Simulation summary

When the band of the C-C stretch of CH bonded to two C and Ru (mixed with the bend of CH bonded to two C and Ru; C-C stretch of CH2 bonded to two C; the highest in wavenumber of 3 such; one mode per cell) at the reacting site after the step Si-H* + Ru(EtCp)(dmpd) → Si-Ru(EtCp)* + Hdmpd (dmpd = 2,4-dimethylpentadienyl) on dimerized Si(100) slab (2×1 reconstruction, one terminal H per dimer atom) (1.2 nm² per periodic cell) is calculated with r2SCAN+rVV10 (remark: the product may have lower forms), the harmonic wavenumber is 1496 cm-1 and the harmonic wavenumber with D in place of H is 1453 cm-1.
We ran r2SCAN+rVV10 on the band of the O-H stretch of weakly hydrogen-bonded OH bonded to Si (the higher in wavenumber of 2 such; 2 modes per cell) at the reacting site before the step O-SiMe3* + HfCl4 → O-HfCl3* + SiMe3Cl (earlier: SiMe3(NMe2) binds at O-H and loses NMe2 as HNMe2) on α-cristobalite SiO2(101) with a single-silanol density of 4.9 nm⁻² (1.6 nm² per periodic cell) (remark: such values missed their lab check in r2SCAN+rVV10) and found that its harmonic wavenumber (intensity-weighted mean) is 3751 cm-1 and its harmonic wavenumber with D in place of H is 2732 cm-1.
We ran DFT (PBEsol) on the band of the antisymmetric deformation of CH3 bonded to C (mixed with the bend of CH bonded to two C and Ru; 2 modes per cell) at the reacting site after the step Ru(EtCp)2 → C14H17Ru* + H* (Ru(EtCp)2 dissociates at a C-H bond of an ethyl's CH3) on bare Ir(111) (1.0 nm² cell) (remark: such values missed their lab check in r2SCAN+rVV10; the product may have lower forms) and found that its harmonic wavenumber (intensity-weighted mean) is 1415 cm-1.
We ran DFT (PBEsol) on the Si–Li complex (Si_Ge–Li_i) in diamond-cubic Ge (at the measured lattice, charge +1, C2v symmetry, local vibrational mode: the highest of 6, shared by the defect's Si and Li) and found that its harmonic wavenumber (64-site cell, one k-point) is 383 cm-1.